Simulation summary

PBE0-D3(BJ)//ωB97X-D3(BJ) run on gas-phase dissociative ionization e⁻ + PMe2(OSiMe3) → PMe(OSiMe3) + CH3⁺ + 2 e⁻ (remark: not checked against measurements) finished: reaction threshold energy from thermochemistry at 0 K = 12.97 eV
HSE run on Ge_db (back-bonded to three O) near the interface of a nitrided GeO₂ film on a Ge(001) substrate, 5.1 Å deep in a-GeO₂, measured from interface 1 (remark: one site in one model; the defect moves or rebonds away from this site; this method missed its lab check) finished: Et − Ev (+1/0), Ge = 0.38 eV
r²SCAN+rVV10//rev-vdW-DF2 run on the reaction Ti(HBr)(NH2)Br3* → Ti(NH2)Br3* + HBr* on N/Ti-terminated TiN(100) (remark: the same calculation in rev-vdW-DF2 missed its lab check; a bond is so stretched that an adsorbate may be little more than its pieces; freeing the products takes more than this barrier; only an estimate, as no saddle converged; a reactant or product has no intact minimum) finished: Ea from the adsorbed reactant = 0.08 eV
HSE run on c-boron nitride, B antisite on the N site (B(N)), lowest-energy configuration for each charge state (remark: not checked against measurements) finished: CTL (-1/-2) referenced to the valence band edge, cell volume changed hydrostatically by -1.5% = 3.902 eV, CTL (-1/-2) referenced to the valence band edge, cell volume changed hydrostatically by +1.5% = 3.840 eV, (-1/-2) transition level above the valence band maximum under -2% biaxial (001) in-plane strain, for the lowest-energy orientation = 3.944 eV, (-1/-2) transition level above the valence band maximum under +2% biaxial (001) in-plane strain, for the lowest-energy orientation = 3.733 eV, (-1/-2) charge transition level above the VBM at +1% strain under uniaxial stress along [110], most favorable defect orientation = 3.831 eV
ωB97M-V//ωB97X-D3(BJ) run on gaseous LaOCl, name: chlorooxolanthanum (remark: not checked against measurements) finished: ionisation energy (vertical) = 9.11 eV, adiabatic ionization potential = 8.87 eV, vertical electron affinity = 0.87 eV, adiabatic electron affinity (EA_a) = 0.88 eV, vertical detachment energy of the anion = 1.00 eV
rev-vdW-DF2//r²SCAN+rVV10 run on a-MoO₃ with 4.1 OH/nm² (Mo native oxide model), aniline adsorbed, 1.46 nm² surface unit cell (remark: not checked against measurements; an electron probably moves on adsorption; one patch of a glass that a learned potential made; the adsorbed molecule is an ion) finished: adsorption energy of the intact molecule, negative when bound = -0.85 eV
HSE run on low quartz (silicon(IV) oxide), substitutional C on the Si site paired with substitutional C on the Si site (C(Si)–C(Si)), charge +1, spin 1/2, about C1 symmetry, nucleus: Si with 4 O at 1.61 Å, 4.11 Å from the atom with the most spin finished: atomic spin population (Voronoi partitioning) = 0.001 electrons, Np↑ − Np↓ in the atom's PAW sphere = 0.001 electrons
r²SCAN with semicore states run on a-InGaZnO₄ at a low density of 5.53 g/cm³, O atom (bonded to 2 In and 2 Zn at 1.93 to 2.43 Å), melt-quench model no. 1, without defects (remark: such values missed their lab check; a learned potential made the glass) finished: C_Q(¹⁷O) = 1.84 MHz
optB88-vdW//rev-vdW-DF2 run on CHCHCHC* dissociation into CHCHC* + CH* on the silicon-terminated (210) surface of TiSi (b < c < a setting) (remark: the same calculation in rev-vdW-DF2 missed its lab check) finished: Ea from the adsorbed reactant = 1.62 eV
ωB97M-V//r²SCAN+rVV10 run on bare rutile TiO2(110), reaction Ti* + 4 CH3COOH(g) → Ti vacancy holding 4 H + Ti(CH3COO)4(g) at a top Ti atom (originally bonded to 5 O), 1.15 nm² cell (remark: r2SCAN+rVV10 missed its lab check on which materials etch; sensitive to the slab's thickness) finished: overall reaction energy, normalized per atom removed = -1.32 eV
PBEsol on r²SCAN geometries run on scandium(III) nitride (ScN) [#225], 1/6[1̄1̄2](111) slip (remark: not checked against measurements) finished: unstable SFE with out-of-plane relaxation only = 2107 mJ/m², generalised stacking fault energy at complete slip, with relaxation restricted to the normal direction = 2104 mJ/m²
rev-vdW-DF2 run on CH₃CH(CH₃)NC(CH₃)N/NiAl(110) with mixed Al/Ni termination (remark: this method missed its lab check) finished: reaction energy to form it from the gases CH₄, NH₃ and H₂ = 3.46 eV
rev-vdW-DF2//r²SCAN+rVV10 run on Ge(100)(2×1) with two H atoms per dimer (one on each Ge), etch step (*Ge)GeF3 + HCl(g) → *GeH + GeClF3(g) (HCl breaking the last Ge-Ge back bond; once the site has reacted with 2 HF), 1.28 nm² supercell (remark: not checked against measurements; may include the relief of strain in an etched pit; other bonds change too) finished: net energy change from isolated reactants to isolated products = 1.29 eV, energy of reaction from infinitely separated reactants to surface-bound products prior to desorption = 0.93 eV
r²SCAN run on an O vacancy with added N near the interface of amorphous Al2O3 on amorphous InGa3Zn2O8, 0.8 Å into the amorphous InGa3Zn2O8 from interface 2 (remark: one site in one model; a metastable level in HSE06; the glass itself may hold the carrier; includes a wider rearrangement of the stack; the same calculation in HSE06 missed its lab check) finished: E(+3/+2) − EV, with EV of amorphous InGa₃Zn₂O₈ = 0.69 eV, E(+2/+1) − EV, with EV of amorphous InGa₃Zn₂O₈ = 0.29 eV
ωB97M-V/SMD//B3LYP-D4 run on first transition state in the aqueous cleavage of the Si-O bond of Si(OH)2F-OSiH3 (a cluster model of SiO2) by acid hydrolysis with H3O⁺, no further explicit waters, etchant at 1 mol/L, associative path; at this point: Si-O forms and H transfer finished: bond order (Wiberg) of the Si–O linkage to the departing fragment = 0.51, net atomic charge of the silicon centre from intrinsic atomic orbitals = 1.99 e, leaving-oxygen IAO charge = -0.80 e, Wiberg bond order (WBO) of the forming silicon–oxygen bond = 0.23
transition-state theory on r²SCAN+rVV10 run on (2×2) oxygen-covered Ru(0001) surface (¼ ML in threefold hcp sites), bis(ethylcyclopentadienyl)ruthenium adsorbed, 1.01 nm² surface unit cell (remark: not checked against measurements; crowded by its periodic images) finished: Arrhenius activation energy for molecular desorption (250 °C) = 1.44 eV, log10 of the frequency factor for molecular desorption in s⁻¹ at 250 °C = 17.9, log10 of the molecular desorption rate constant in s⁻¹ at 150 °C = 0.7, log10 of the molecular desorption rate constant in s⁻¹ at 250 °C = 4.0, log10 of the molecular desorption rate constant in s⁻¹ at 350 °C = 6.2, log10 of the molecular desorption rate constant in s⁻¹ at 450 °C = 7.8
rev-vdW-DF2 on r²SCAN+rVV10 geometries run on one H atom on free-standing graphene with a six-atom hole (one ring) whose 6 rim atoms are replaced by N (remark: barely checked against measurements) finished: E_ads at the preferred site (vs. isolated atom, > 0 if bound) = 3.50 eV, energy relative to ½ H2 (at its deepest site) = -1.08 eV, energy relative to an adatom on the pristine sheet (at its deepest site) = -2.55 eV
HSE run on interstitial of Mo within the atomic layer of unsupported monolayer 2H-MoSSe (Janus) (remark: the same atoms are lower as another defect; not checked against measurements) finished: neutral defect formation energy referenced to bcc Mo = 4.55 eV
scalar-relativistic r²SCAN run on Rb + Os system (two neutral atoms in free space), lowest state found, φ defined by V(r) = (Z_1Z_2e²/4πε_0r)φ(r) (remark: not checked against measurements) finished: Coulomb screening factor for atoms 0.8 Å apart = 0.0118, Coulomb screening factor for atoms 0.9 Å apart = 0.00814, Coulomb screening factor for atoms 1 Å apart = 0.00564
GGA-PBEsol run on polar orthorhombic (Pca21) HfO₂ with Be on 6.25% of the cation sites and compensating vacancies on 3.12% of the O sites, 0 GPa, Hf₃₀Be₂O₆₂ quasirandom supercell, single configuration (remark: not checked against measurements) finished: a lattice parameter = 5.208 Å, unit-cell dimension along the b axis = 5.030 Å, lattice constant c = 5.047 Å
ωB97M-V//ωB97X-D3(BJ) run on gaseous C6F14, name: perfluorohexane finished: energy of the relaxed cation relative to the cation at the neutral geometry = -0.65 eV
PBEsol + Landauer transport run on Si at the Σ11 (113)[11̄0] STGB of Al (fcc), substituted for Al, areal solute concentration 2.52 atoms/nm² (remark: the same calculation in r2SCAN missed its lab check on pure metals' clean boundaries; may not be converged) finished: increase in resistance-area product over the clean boundary = 0.010 fΩ m², areal resistance = 0.300 fΩ m², average reflection probability R = 31.3 %, conductance per area from the Landauer formula = 1.042 ×10¹⁵ S/m²
r²SCAN+rVV10 run on polar orthorhombic (Pca21) ZrO₂ with Sc on 12.5% of the cation sites and compensating vacancies on 3.12% of the O sites, fully relaxed (zero stress), one Zr₂₈Sc₄O₆₂ SQS realization, single ferroelectric domain, Voigt axes 1 ∥ long lattice vector and 3 ∥ P counted from fluorite (remark: not checked against measurements; the polar phase is strongly distorted) finished: elastic stiffness coefficient c44 (Voigt notation) = 60 GPa, elastic stiffness coefficient c55 (Voigt notation) = 56 GPa, elastic stiffness coefficient c66 (Voigt notation) = 82 GPa
B2GP-PLYP-D3(BJ)//ωB97X-D3(BJ) run on the gas-phase dissociation TeO2Cl2 → TeO2Cl + Cl (remark: not checked against measurements) finished: 0 K bond dissociation energy = 2.31 eV